With RPBE, we obtain for Sr3Cu8Sn4 (space group P63mc) (remark: +0.56 eV and +0.85 eV on other faces) a ΔE_H* − ΔE_O* (RPBE) of 1.07 eV.
With HSE06, of the electrons alone, at long wavelengths, we obtain for weberite-type Ca2Sb2O7 a refractive index anisotropy (Δn) of 0.018 and a refractive index of 1.864.
With the study of adsorption in BEEF-vdW (on RPBE's structures), we obtain for a (010)-oriented orthorhombic Ti3CN2 surface (space group Immm) a BEEF-vdW error estimate for E_ads(H) of 0.11 eV.
Calculations on cubic intermetallic ZrCu4Ag (space group F-43m) with DFT (r2SCAN) yield a volume per atom of 13.9 Å^3/atom.